Calculated properties

(010)-oriented NiCoGe₂ surface (Pmn2₁), 21.3-Å-thick slab by DFT-PBE → workfunction 4.64 eV
(110)-oriented Ni₂PtFe surface (Pmmm), 8.3-Å-thick slab by vdW-DF-cx → workfunction 5.05 eV
(010)-oriented Pd₂GeSi surface (P2₁/m), 6.9-Å-thick slab by DFT-PBE → workfunction 4.36 eV
(100)-oriented CuCoSi₂ surface (Pmn2₁), 10.2-Å-thick slab by DFT-PBE → workfunction 4.55 eV
CuAl, (11-20) slab, approximately 8 Å thick, {110} in cubic notation by DFT-PBEsol → workfunction 4.52 eV
(010)-oriented Zr₂HfN₃ surface (Pmmn), 6.9-Å-thick slab by DFT-r2SCAN → workfunction 2.00 eV
WMoSi4 (Cmmm), (100) surface, 9.1 Å film by DFT-PBE → workfunction 4.27 eV
(111)-oriented L12 Ni₃Cu surface, 8.1-Å-thick slab by DFT-PBEsol → workfunction 5.22 eV